At the r2SCAN+rVV10 level, V_O near the SiO2/Si0.75Ge0.25(001) interface, Si0.75Ge0.25 strained to Si (5.7 Å into the amorphous SiO2 from interface 1, total charge 0, reaction: Si-Si + a free H atom → Si• + H-Si, or a bridge of H) (remark: one path at one site in one model; the start is hardly a minimum; not checked against measurements) shows a forward barrier of 0.01 eV and a reaction energy (final less initial state) of -1.64 eV.
At the r2SCAN level, an As dangling bond (backed by three Ga) near the interface of HfO2 on GaAs(110) (1.2 Å into the GaAs from interface 2, the lower (110) face of GaAs against HfO2, total charge 0, reaction: As-H → bare As + H in a nearby bond) (remark: one path at one site in one model; the bonds that change differ from those named; not checked against measurements) shows a forward barrier of 1.37 eV, a reverse barrier of 1.38 eV and a reaction energy (final less initial state) of -0.01 eV.
At the RPBE level, a Si₂Ge≡Si• centre near the interface of SiO2 on Si0.5Ge0.5(001) pseudomorphically strained to Si (0.8 Å into the Si0.5Ge0.5 from interface 2, total charge 0, reaction: Si• + HCl → Si-Cl + H) (remark: one path at one site in one model; a route with other bond changes is lower; the released atom ends up bonded, not free; more than one step, with one saddle converged; not checked against measurements) shows a forward barrier of 0.30 eV and a reverse barrier of 1.25 eV.
At the HSE06 level, the •Ga≡N3 defect near the interface of SiO2 on polar-face Al0.25Ga0.75N (0.6 Å into the Al0.25Ga0.75N from interface 1, the metal face, (0001), of Al0.25Ga0.75N against SiO2, total charge 0, reaction: among the atoms of Ga• + HCl, a step that breaks Ga-Cl, Ga-H, Ga-O and Cl-H and forms Al-Cl and O-H) (remark: one path at one site in one model; a more direct path may be much lower; not checked against measurements) shows a forward barrier of 0.05 eV and a reverse barrier of 1.05 eV.
At the HSE06 level, an O vacancy near the interface of orthorhombic HfO2(100) on amorphous SiO2 (0.7 Å into the orthorhombic HfO2 from interface 1, total charge +2, reaction: H in the O vacancy + H on a nearby anion → the vacancy + H2) (remark: one path at one site in one model; not checked against measurements) shows a forward barrier of 1.12 eV, a reverse barrier of 0.24 eV and a reaction energy (final less initial state) of 0.87 eV.
According to r2SCAN, a C dangling bond (backed by three Si) near the interface of SiO2 on the polar faces of 4H-SiC (0.8 Å into the 4H-SiC from interface 2, the C face, (000-1), of 4H-SiC against SiO2, total charge 0, reaction: C-H + HCl → C-Cl + H2) (remark: one path at one site in one model; an end point may not be fully relaxed; the reactants have a lower arrangement; not checked against measurements) has a forward barrier of 5.87 eV.
At the HISS level, a Ga dangling bond (backed by two As and one O) near the interface of Al2O3 on cation-terminated In0.5Ga0.5As(001) (0.5 Å into the In0.5Ga0.5As from interface 1, the upper cation-terminated (001) face of In0.5Ga0.5As against Al2O3, total charge 0, reaction: Ga• + HF → Ga-F + H) (remark: one path at one site in one model; the released atom ends up bonded, not free; an end point may not be fully relaxed; more than one step, with one saddle converged; the path dips below its start; the reactants have a lower arrangement; not checked against measurements) shows a forward barrier of 0.75 eV.
According to r2SCAN, a Si dangling bond (backed by three Si) near the interface of HfSiO4 on Si(001) (0.5 Å into the Si from interface 2, the lower (001) face of Si against HfSiO4, total charge 0, reaction: Si-H + H′2 → Si-H′ + HH′) (remark: one path at one site in one model; the same calculation in HSE06 missed its lab check) has a forward barrier of 2.44 eV, a reverse barrier of 2.45 eV and a reaction energy (final less initial state) of -0.02 eV.